Calculated properties

Formula, Space group, Case, Method, Remark, Result
Sn2NbTiO6, "I4mm, tetragonal", -, SevenNet-0 (machine-learned potential), doubtful: it relaxed to a cell whose proportions differ from the given one's by over 8%, Voigt–Reuss–Hill shear modulus 27.63 GPa; isotropic Young's modulus in the Voigt–Reuss–Hill (VRH) scheme 69.74 GPa; C11 156.6 GPa; C12 43.99 GPa; C13 40.59 GPa; C33 32.67 GPa
indium gallium zinc oxide, "R3m, rhombohedral", +0.75% [1-100] uniaxial strain, PET-OMat-S (machine-learned potential), -, V/N 12 Å3/atom
Pt2NiCu, "P-6m2, hexagonal", -, DFT-PBE, -, magnetic moment 0.3 μB per atom
zinc chromite, "I4_1/amd, tetragonal", -, PET-OMat-S (machine-learned potential), doubtful, Voigt–Reuss–Hill shear modulus 85.32 GPa; isotropic Young's modulus in the Voigt–Reuss–Hill (VRH) scheme 219.7 GPa; Hill-averaged Poisson ratio 0.288; polycrystalline P-wave velocity 7.507 km s⁻¹; isotropic aggregate VS 4.098 km s⁻¹; θD^el 613.8 K
MoSSe, -, ultrathin sheet, HSE06@PBE, doubtful, VBM depth below vacuum 6.1 eV
SbBN2, Cmm2, -, rev-vdW-DF2, -, mass density 5.254 g/cc; average nearest-neighbour interatomic distance 1.621 Å; lattice parameter a 2.807 Å; length of lattice vector b 6.170 Å; c 5.861 Å; mean distance between the antimony site and the 3 closest atoms 2.147 Å
titanium disulphide, "Pa-3, cubic", -, PBE+D3(BJ), -, average DOS within approximately ±0.4 eV of the Fermi level 0.523 states/eV per atom; Voigt–Reuss–Hill shear modulus 38.20 GPa; isotropic Young's modulus in the Voigt–Reuss–Hill (VRH) scheme 102.9 GPa; ΔE (vs. Fd-3m phase) 258.3 meV atom⁻¹; Hill-averaged Poisson ratio 0.347; polycrystalline P-wave velocity 6.777 km s⁻¹
In3GaAl2Sb6, "P-4m2, tetragonal", "(001)-plane biaxial strain: +2%, cell clamped out of plane", MACE-MPA-0 (machine-learned potential), without LO-TO splitting, highest-frequency Γ mode without LO–TO splitting 268 cm⁻¹
ZrVSi2, "Pmc2_1, orthorhombic", at the lattice parameters of ZrTiSi2, PBE+rVV10L, -, average DOS within approximately ±0.2 eV of the Fermi level 0.696 states/eV per atom
BaSr2Ti3O9, P-3m1, +1.5% biaxial strain in the (0001) plane, DFT-PBEsol, -, calculated energy band gap 1.7 eV
CaZn2Sb2, "P-3m1, trigonal", -, DFT-PBEsol, -, average DOS within approximately ±0.2 eV of the Fermi level 0.046 states/eV per atom
CaGa2, "R-3m, rhombohedral", -, PET-MAD-S 1.6 (machine-learned potential), -, V/N 25 Å3/atom
WSnO4, "Pnna, orthorhombic", biaxially strained by +2% in the (100) plane, DFT-PBEsol, -, distance from Sn to its farthest first-shell neighbor 2.353 Å; (100) out-of-plane strain -1.093 %
AlMn, "P4/mmm, tetragonal", -, DFT (r2SCAN), not the ground state; doubtful: it relaxed to a cell whose proportions differ from the given one's by over 8%, calculated energy band gap 0.0 eV
MoV3O8, C2/m, -, DFT (r2SCAN), -, "lattice parameter a 9.221 Å; length of lattice vector b 5.768 Å; c 4.603 Å; mass density 5.111 g/cc; average nearest-neighbour interatomic distance 1.933 Å; ∠(a, c) of the conventional cell 90.74 degrees"
Na4CTe6O, "P-62m, hexagonal", -, DFT-PBE, -, mass density 4.144 g/cc; average nearest-neighbour interatomic distance 2.493 Å; lattice parameter a 6.641 Å; c 9.293 Å; mean distance between the sodium site and the 6 closest atoms 3.237 Å
W2Ag, "Fmmm, orthorhombic", -, EAM (force field), -, lowest zone-center optical phonon frequency (negative if imaginary) 54.19 cm⁻¹
hexagonal dilithium peroxide, -, "(0001)-plane biaxial strain: +1.5%, cell clamped out of plane", DFT (r2SCAN), doubtful, hole conductivity effective mass (directional harmonic mean) 2.906 m_0
PtNi2, "I4/mmm, tetragonal", at the lattice parameters of FeNi2, DFT-PBEsol, -, average DOS within approximately ±0.2 eV of the Fermi level 1.480 states/eV per atom; average band velocity magnitude at EF 3.141 10⁵ m/s; DOS spin polarization near EF -56.65 %; maximum local spin moment 0.618 μB
CsAu3O2, "P-3m1, trigonal", biaxially strained by -1.5% in the (10-10) plane, DFT-PBE, doubtful, CBM effective mass 1.78 m_0
SiGe, P-3m1, "+2.4% biaxial strain in the (11-20) plane, other dimensions held", Tersoff (force field), -, strain energy 15.24 meV atom⁻¹; average in-plane stress (tensile positive) 4.538 GPa
BAl3Sb4, "Pmm2, orthorhombic", -, DFT (LDA), -, V/N 25 Å3/atom
YSc2InN4, R-3m, -, DFT-PBEsol, without LO-TO splitting, highest-frequency Γ mode without LO–TO splitting 609 cm⁻¹
lead zirconate titanate 50/50, "Pmm2, orthorhombic", -, BLYP, doubtful: it includes the strain energy of another functional's geometry, formation energy from the elements -2.5 eV per atom
In2GaAlSbAs3, "Pmm2, orthorhombic", +1% [010] uniaxial strain, vdW-DF-cx, -, calculated minimum vertical band gap 0.212 eV
MnRuGa2, "P4/mmm, tetragonal", -, PET-OMat-S (machine-learned potential), -, V/N 14 Å3/atom
LaAuCdCu, F-43m, at 8 GPa, DFT-PBEsol, -, calculated energy band gap 0.0 eV
MgCd2ZnTe4, "I-4, tetragonal", "(001)-plane biaxial strain: +1%, cell clamped out of plane", HSE06@PBE, -, calculated minimum vertical band gap 1.711 eV
MnNbBr6, "P-31m, trigonal", -, r2SCAN+rVV10, -, magnetic moment 0.5 μB per atom
SnSiO4, "C2, monoclinic", biaxially strained by -1.5% in the (100) plane, vdW-DF-cx, -, calculated minimum vertical band gap 2.512 eV
thallium(I) metavanadate, "R3m, rhombohedral", -, DFT-PBE, -, V/N 14 Å3/atom
Zn6S5Te, "P3m1, trigonal", -, HSE06@PBE, -, calculated energy band gap 1.0 eV